First-principles data

According to vdW-DF-C09, monoclinic In8AlGaAs10 (indium aluminum gallium arsenide) [Cm] (remark: doubtful: it includes the strain energy of another functional's geometry) has an energy relative to the composition-weighted average of In4AlAs5 and In4GaAs5 in their Imm2 forms of 0.470 meV per atom.